3R-Lu2CCl2, at 3 gigapascals / r2SCAN+D3(BJ) (remark: doubtful) / hole mass (harmonic mean over directions): 0.913 m_e